Calculated properties

- HgSnSe2 (space group P4/mmm, #123): SevenNet-l3i5 (machine-learned potential) compression modulus 50 GPa
- CaZn2PBr3 (space group Pm): PET-OMAD-S+D3(BJ) (machine-learned potential) compression modulus 36 GPa
- Ca3La3As2PS3 (space group Cm, #8): GGA-PBEsol compression modulus 62 GPa
- Mo2PtNi (space group Pmm2, #25): HSE compression modulus 286 GPa